Calculated properties

| Formula | Symmetry | Case | Method | Remark | Result |
|---|---|---|---|---|---|
| cubic AuSnSb | P2₁3, cubic | (001) surface plane, 6.6 Å thick film | HSE06 | doubtful: the cells may differ in a second way, such as a distortion that only some of them made, so their differences needn't come from the stated change | work function 4.36 eV |
| hexagonal Nb₂V₃Al | P6₃/mmc, hexagonal | (10-10) surface plane, 8.4 Å thick film | HSE06 | - | work function 3.88 eV |
| BiSb3Se4Te2 | Cm | sheet, 2 layers | r²SCAN+D3(BJ) | - | cleavage energy Ecl 0.31 J/m² |
| orthorhombic Ti₄Al | Imma, orthorhombic | - | r²SCAN+D3(BJ) | - | volume 16.2 A^3/atom |
| Ni6AlTe2 | Cm | neutral Al vacancy, 36-atom cell, from the pure elements | r2SCAN | - | E_form 4.08 eV |
| Mg5STe4 | I-4m2 | - | PBEsol | - | volume 30.8 A^3/atom |
| tetragonal Cu₅Zn₂Al | I4/mmm, tetragonal | (100) surface plane, 3.7 Å thick film | r2SCAN | doubtful | average DOS within approximately ±0.2 eV of the Fermi level 0.303 states/eV per atom |
| monoclinic HfZrTiTeSe₅ | Cm, monoclinic | - | r²SCAN+D3(BJ) | - | mean interatomic distance between tellurium and its 3 nearest neighbouring atoms 2.838 Å; mean interatomic distance between selenium and its 3 nearest neighbouring atoms 2.639 Å |
| orthorhombic RuB₂ | - | Mg_Ru defect, sublattice concentration 1/8 | MS1 | doubtful: it includes the strain energy of another functional's geometry | substitution energy 2.20 eV |
| tetragonal V₃Mn₂Co | P4/mmm, tetragonal | - | optPBE-vdW | - | average DOS within approximately ±0.2 eV of the Fermi level 0.736 states/eV per atom; near-EF spin polarization 46.10 %; largest single-site spin moment (m_max) 1.046 Bohr magnetons |
| cubic Ni₂Zn₃Ge | Fd-3m, cubic | Pt_Ni defect, sublattice concentration 1/8 | PBEsol | - | substitution energy -0.11 eV |
| orthorhombic Au₅Cu₃ | Cmmm, orthorhombic | neutral V_Au defect (site 2 of 3), simulation box of 32 atoms | r2SCAN | - | mean outward NN displacement Δr around the defect -0.051 Å; largest atomic shift in the host crystal 0.139 Å |
| triclinic NbSeO₅ | P1, triclinic | Ta_Nb defect (6-fold site), sublattice concentration 1/4 | HSE06 | - | theoretical largest energy gap near the Fermi level 4.605 eV; theoretical gap between the highest occupied and lowest unoccupied levels 4.605 eV |
| tetragonal Pt₂Ag₃ | I4/mmm, tetragonal | (101) surface plane, 11.0 Å thick film | mBEEF | - | work function 4.82 eV |
| KHgSe | - | (001)-oriented film, approximately 7 Å thick, indexed in the ordered unit cell, with Cs on the outermost K sites | LDA | - | IP 2.67 eV |
| tetragonal BaAg₂BiAs | P4/nmm, tetragonal | Sr_Ba defect, sublattice concentration 1/8 | PET-OMat-S (machine-learned potential) | - | substitution energy 0.27 eV |
| trigonal HfSn₄S₃Se₇ | P3m1, trigonal | neutral Hᵢ defect, simulation box of 45 atoms | optB88-vdW | - | theoretical gap between the highest occupied and lowest unoccupied levels 0.000 eV |
| MgCd2S3 | Cm | neutral S vacancy (site 1 of 6), 36-atom cell, from the pure elements | SOGGA | - | E_form 3.45 eV |
| tetragonal Ti₄Nb₄Rh | I4/mmm, tetragonal | (110) surface plane, 13.6 Å thick film | SG4 | - | average DOS within approximately ±0.2 eV of the Fermi level 1.381 states/eV per atom |
| La3BiSe2 | P-3m1 | (10-10) surface, 7.6 Å film | HSE06 | doubtful: the gap is so narrow that the bands may be crossed or inverted | theoretical minimum direct energy gap 0.065 eV |
| monoclinic Zr₂NbTe₆ | C2/m, monoclinic | 2D sheet, 2L | rVV10 | - | work function 4.87 eV |
| monoclinic Na₂MnSiO₄ | Pc, monoclinic | neutral V_Na defect (site 2 of 2), simulation box of 32 atoms | r2SCAN | - | cell spin magnetic moment 19 Bohr magnetons; largest single-site spin moment (m_max) 4.095 Bohr magnetons |
| orthorhombic Sc₃ZnN | Imma, orthorhombic | neutral V_Sc defect (13-fold site), relative to the pure elements, supercell of 30 atoms | PET-OMat-S (machine-learned potential) | - | E_form 2.65 eV |
| Hf3Co2Zn3 | P-62m | - | HSE06 | doubtful: it includes the strain energy of another functional's geometry | formation energy from the elements -0.16 eV/atom |
| tetragonal BaBi₄O₆Cl₂ | I4/mmm, tetragonal | Br_Cl defect, sublattice concentration 1/4 | r2SCAN | - | average DOS within approximately ±0.4 eV of the Fermi level 0.123 states/eV per atom |
| monoclinic Sn₂O₃ | C2/m, monoclinic | - | vdW-DF3-opt2 | - | theoretical largest energy gap near the Fermi level 0.905 eV; theoretical gap between the highest occupied and lowest unoccupied levels 0.905 eV |
| rhombohedral Co₅Pd₂Ni | R3m, rhombohedral | Cu_Co defect (site 4 of 5), 5% Cu substitution | PBEsol | - | lattice constant a 2.563 Å; unit-cell edge length c 49.27 Å; mean distance between the dopant and its 12 nearest neighbours 2.513 Å; ΔV_atom/V_atom 0.318 % |
| monoclinic CdSnSiO₅ | C2/c, monoclinic | neutral V_Si defect, simulation box of 48 atoms | DD-RSH-CAM | doubtful | theoretical largest energy gap near the Fermi level 2.328 eV |
| SnCdHg2S4 | I-4 | - | PBEsol | - | volume 27.0 A^3/atom |
| K2NaScF6 | - | (100) film, about 12 Å thick, with Br for the outermost F | HISS | - | theoretical E_gap 5.76 eV |
| NbRh5 | - | (100) film, about 8 Å thick | HSE06 | - | average DOS within approximately ±0.2 eV of the Fermi level 0.876 states/eV per atom |
| orthorhombic Al₅Sb₃Se₃ | Pmm2, orthorhombic | Ga_Al defect (next to 3 Sb and 1 Se), sublattice concentration 1/20 | r2SCAN | - | theoretical largest energy gap near the Fermi level 1.156 eV; theoretical gap between the highest occupied and lowest unoccupied levels 1.156 eV |